First-principles data

Se2O5 in P21/c by r2SCAN+rVV10 → hole effective mass along the b axis 2.0 m₀, mh* (14° from c) 2.7 m₀, m* of holes at 14° from the normal to (100) 4.5 m₀